NbAsTe (Immm), interstitial Li by DFT (r2SCAN) -> binding energy for single-Li insertion 0.21 eV, insertion voltage V_ins (one Li atom added) 0.21 V, effective volume of one added lithium atom 14.2 Å^3, difference in total cell magnetic moment (with minus without one interstitial Li atom) 0.00 μ_B